optB88-vdW//rev-vdW-DF2 gives MoOI2 on Si/Mo(110) at an Si precoverage of 14.3 atoms/nm² (lateral cell area: 1.12 nm²) (remark: the same calculation in rev-vdW-DF2 missed its lab check on clean surfaces; the surface itself rearranges) an energy of adsorption (negative = exothermic) of -3.46 eV.

LAK + Landauer transport gives the (22-41) twin boundary in WC-type WC (remark: the same calculation in r2SCAN missed its lab check on pure metals' clean boundaries) an area-normalized resistance of 16.0 fΩ m², an electron reflection coefficient R (mean) of 76.6 % and a Landauer–Büttiker conductance per unit area of 0.04788 ×10¹⁵ S/m².

HSE06-D3(BJ)//r2SCAN+rVV10 predicts that the reaction Si-H* + Hf(NEtMe)4 → Si-Hf(NEtMe)3* + HNEtMe (ligand exchange on a hydrogen-ended surface) on H-terminated Si(111) with one H per top-layer Si atom (lateral cell area of 1.15 nm²) (remark: not checked against measurements) has an adsorption energy before reaction (negative if bound) of -0.92 eV, an energy of the separated products relative to the separated reactants of -0.30 eV, a reaction energy at the most stable site found, from separated reactants to separated products of -0.64 eV, a product-complex energy relative to the separated reactants (products adsorbed, not yet desorbed) of -0.62 eV and an E_des of the gaseous product of 0.32 eV.

HSE06 (relaxed in HSE06) predicts that the F_O defect in amorphous InGaZnO4 with a low mass density of 4.75 g cm⁻³ (averaged over sites) (remark: a learned potential made the glass; not checked against measurements; some of its traps are shallow in r2SCAN, and may ionise in a larger cell) has a (-/+) defect level below the bottom of the conduction band of -0.25 eV.

a mean-field microkinetic model on RPBE//rev-vdW-DF2 (worse than guessing on published processes) gives thermal ALD of IrAl on Al/Ir-terminated IrAl(110) from Ir(acac)(CO)2, then Al(N(CH3)2)3, then H2 (doses: 10 Pa for 2 s then 100 Pa for 10 s then 100 Pa for 10 s, with 5 s purges, acac: acetylacetonate) (remark: this model missed its lab check; growth from the precursor alone may be false; the model has no sink for the precursor's carbon, so any that stays limits growth; self-limited growth, off the film's composition) a net Al growth per cycle at 400 °C of 0.37 atoms/nm² and a net Ir growth per cycle at 400 °C of 2.4 atoms/nm².

RPBE//rev-vdW-DF2 predicts that the reaction CH3OH* → CH2OH* + H* on Rh(211) (remark: not checked against measurements) has an energy of reaction with all species adsorbed separately of -0.16 eV.

r2SCAN with HSE06 band edges gives an interstitial Ag atom in α-quartz SiO2 (space group P3_221) (remark: a lower state may be missing) a ZPL for capture of a valence-band hole (initial charge state -1) of 5.97 eV, a lattice relaxation energy for hole capture by the -1 charge state of 1.16 eV, a mean energy of the phonons coupled to hole capture by a centre of charge -1 of 74 meV, a lower bound on the Huang–Rhys factor S for hole capture in charge state -1 of 15.8, a classical NMP hole-capture barrier (initial charge state -1) of 4.96 eV and a luminescence band width at room temperature for capture of a hole by the defect with charge -1 of 0.73 eV.

r2SCAN on r2SCAN+rVV10 geometries predicts that a surface O atom (bonded to Hf, and to Zr of the adsorbate; accepting an H bond from O; 1.3 Å below the adsorbate-free surface's top heavy atom) beside intact adsorbed ZrCl4 on amorphous HfO2 with a surface OH density of 6.7 nm⁻² (0.84 nm⁻² coverage) (remark: one small patch, and a learned potential made the glass; a bond of the surface opens) has a net Bader charge of the oxygen atom in the ground state of -1.25 e and a Bader charge on O in the core-hole state, including the charge of the hole of -0.77 e.

DD-PBE0 on HSE06 geometries gives Cu at the Zr position in baddeleyite (ZrO2) (charge +2, spin 3/2, about C1 symmetry, nucleus: O with 3 Zr at 2.08 to 2.16 Å, 6.09 Å from the atom with the most spin) (remark: a lower, rearranged state exists; the ground state is unsure) an isotropic hyperfine parameter a for ¹⁷O of -2.86 MHz, an anisotropic part b of the ¹⁷O hyperfine interaction (A∥ = a_iso + 2b) of -3.11 MHz, an oxygen-17 quadrupole coupling constant (QCC) of -1.47 MHz and a net unpaired spin inside the atomic Voronoi polyhedron of 0.054 electrons.

rev-vdW-DF2 predicts that N substituting for one Ru atom 3.9 Å beneath the stepped Ru(10-15) surface (structural relaxation displaces nitrogen from the site) has a N height above the topmost atoms of the clean surface of -2.22 Å, a N displacement from the ideal lattice site of 2.00 Å, a N–Ru nearest-neighbour distance of 1.96 Å, a N Bader charge of -0.96 e and a Δr_max (host atoms) of 0.21 Å.

RPBE//r2SCAN+rVV10 gives the reaction SiHCl3(g) → SiCl3* + H* (dissociative adsorption; SiCl3 goes to the Si atom and H to the Ge atom) at the two atoms of one dimer (bare Si and bare Ge) on otherwise H-terminated Si(001)-(2×1) (lateral cell area of 2.36 nm²) (remark: not checked against measurements) an adsorption energy before reaction (negative if bound) of 0.15 eV and a reaction energy relative to the separated reactants of -1.13 eV.

ωB97M-V//ωB97X-D3(BJ) predicts that gaseous Ir(dmae) (name: (2-dimethylaminoethoxo)iridium) (remark: a ground state's spin is unsure) has an energy change on structural relaxation of the anion after vertical electron attachment of -0.46 eV.